Calculated properties

optB86b-vdW on r²SCAN geometries predicts that a beryllium interstitial defect in cubic zirconium nitride (Fm-3m) (remark: not checked against measurements) has an E_sol(Be) vs. bulk Be of 4.45 eV.

DD-PBE0 on r²SCAN geometries gives an extra Ga atom in densified amorphous SiO2 (charge +2, Fermi level at mid-gap, mean over cells' lowest sites) (remark: not checked against measurements; the glass is a bond-switching model) an insertion energy relative to an isolated Ga atom of 0.04 eV.

DD-PBE0 on r²SCAN geometries gives Ni interstitial in a-Al3O3N (charge state -1, E_F at midgap, averaged over the lowest-energy site of each cell) (remark: not checked against measurements; a learned potential made the glass) an insertion energy relative to an isolated Ni atom of 0.55 eV.

optB86b-vdW on r²SCAN geometries gives a sodium-for-aluminum substitution in cubic AlOs (Pm-3m) (remark: not checked against measurements) a Na impurity formation energy, referenced to bulk Na and bulk Al of 4.56 eV.